Calculated properties

At the r²SCAN level, tetragonal Sr3Lu2Ag2O5Se2 (I4/mmm) (lattice parameters set to Sr3Sc2Ag2O5Se2 values) shows a lowest optical phonon at the zone centre (negative if imaginary) of -64.77 cm⁻¹, a mean electronic relative permittivity of 5.243 and a long-wavelength refractive index (mean over directions) of 2.290.

According to r²SCAN, cubic AlSb (aluminum antimonide) (F-43m) (under biaxial strain of +0.75% in the (110) plane) has a lowest optical phonon at the zone centre (negative if imaginary) of 308.6 cm⁻¹, a mean electronic relative permittivity of 10.28 and a long-wavelength refractive index (mean over directions) of 3.207. When unstrained AlSb (F-43m) is measured, the refractive index is 3.2 (optical region). When unstrained AlSb (zincblende, F-43m) is measured, the electronic permittivity is 10.24 (from refractive index).

According to PBEsol, Sc4GeSe2P (P2/m) has a lowest optical phonon at the zone centre (negative if imaginary) of 107.7 cm⁻¹.

At the HSE06 level, tetragonal intermetallic Cu4PtAl5 (P4/mmm) shows a lowest optical phonon at the zone centre (negative if imaginary) of 64.50 cm⁻¹.

At the r²SCAN level, orthorhombic MnAlGe (manganese aluminum germanide) (Pnma) (lattice parameters set to MnAlSi values) shows a lowest optical phonon at the zone centre (negative if imaginary) of 145.2 cm⁻¹.

At the PBEsol level, monoclinic CaV2O6 (calcium vanadium oxide) (C2/m) (under uniaxial strain of +1% in the [001] direction) shows a lowest optical phonon at the zone centre (negative if imaginary) of 81.94 cm⁻¹, a mean electronic relative permittivity of 3.828 and a long-wavelength refractive index (mean over directions) of 1.957.

At the r²SCAN level, TiAu5 (Cmmm) shows a lowest optical phonon at the zone centre (negative if imaginary) of 50.18 cm⁻¹.

According to r²SCAN, trigonal Mg3STe2 (P-3m1) has a lowest optical phonon at the zone centre (negative if imaginary) of 66.83 cm⁻¹.